Computed values

Compound; Space group; Case; Theory; Remark; Result
NF3 adsorbed on Si(100)-(2×1), with one H on each dimer atom; -; coverage 0.85 per nm², intact; HSE06-D3//r²SCAN+rVV10; "not checked against measurements; at best metastable, as a reacted form is lower in r2SCAN+rVV10"; adsorption energy (negative if bound) -0.11 eV
the gas-phase ion-pair formation e⁻ + PCl2(NHtBu) → PCl2⁻ + NHtBu⁺ (rearranged) + e⁻; -; -; PBE0-D3(BJ)//ωB97X-D3(BJ); not checked against measurements; thermodynamic threshold (T = 0 K) 6.65 eV
gas-phase reaction of RhCl(CO) with CH3CH2I giving the oxidative-addition product Rh(C2H5)ClI(CO); -; -; r²SCAN-D4//ωB97X-D3(BJ); the same calculation in ωB97M-V missed its lab check on transition metals' reaction enthalpies; heat of reaction ΔH at 298 K -200.7 kJ/mol
InGaZnO4 with an amorphous structure; -; "O atom (bonded to 1 Ga and 2 Zn; 3.50 Å from the defect) at interstitial H (charge +1; as a hydroxyl; nearest metals Ga at 2.5 Å, Zn at 2.5 Å, Zn at 2.7 Å, Ga at 2.8 Å and Ga at 3.0 Å)"; LAK on r²SCAN geometries; "such values missed their lab check; a learned potential made the glass; includes a lasting rearrangement of the glass"; NQCC C_Q for ¹⁷O -2.69 MHz
amorphous phase of In-Ga-Zn-O with 4:2:3 cation stoichiometry; -; "O atom (bonded to 2 Ga and 2 Zn; to 1 In, 2 Ga and 1 Zn without the defect; 2.23 Å from the defect) at interstitial H (charge -1; as a hydroxyl; nearest metals Ga at 2.3 Å, Zn at 2.5 Å, Zn at 2.5 Å, Zn at 2.5 Å and Ga at 2.6 Å)"; LAK on r²SCAN geometries; "such values missed their lab check; a learned potential made the glass; it may ionize in a larger cell; metals trap two of the electrons, and in HSE06 such forms are almost never as stable as charge +1"; NQCC C_Q for ¹⁷O -2.14 MHz
surface reaction MoF5(ads) + B(ads) → MoF4(ads) + BF(ads) on Mo(110) bearing 23.2 preadsorbed B per nm²; -; 1.12 nm² cell; optB88-vdW//rev-vdW-DF2; "the same calculation in rev-vdW-DF2 missed its lab check on clean surfaces' barriers; a ligand has nearly left the adsorbed molecule; the barrier may be too high, as the path starts above the reactants' lowest state; only an estimate, as no saddle converged"; activation energy E_a (reference: reactants adsorbed separately) 1.34 eV
LuSi; No. 63; 0.2 at.% excess Lu; r²SCAN + transition-state theory with r²SCAN vibrations; "this method missed its lab check on diffusion in compounds; a lower path may exist"; "activation energy for net-transport (non-tracer) diffusion of whole formula units along the c axis at 300 °C 2.33 eV; common logarithm of the c-axis net-transport diffusivity (not the tracer value) of whole formula units in cm²/s at 100 °C -35.2; common logarithm of the c-axis net-transport diffusivity (not the tracer value) of whole formula units in cm²/s at 300 °C -24.1; common logarithm of the c-axis net-transport diffusivity (not the tracer value) of whole formula units in cm²/s at 400 °C -21.1; pre-exponential factor of the net-transport (non-tracer) diffusion coefficient of whole formula units along the c axis 0.0003 cm²/s; diffusional activation volume, net transport of stoichiometric formula units rather than tracer, c direction 0.35 atomic volumes"
clean rutile TiO2(110) surface; -; reaction Ti* + NbCl5(g) → [1 Nb in Ti's place, with 1 Cl adsorbed]* + TiCl4(g) at a top Ti atom (originally bonded to 5 O), 1.15 nm² cell; HSE06-D3(BJ)//r²SCAN+rVV10; "not checked against measurements; sensitive to the slab's thickness"; conversion energy ΔE_conv -0.88 eV